cubic La₃HgO (space group Pm3̄m, #221) by r²SCAN → bulk modulus 71 GPa
Hg3BeTe4 (space group P-43m) by HSE06 → computed least direct gap 0.93 eV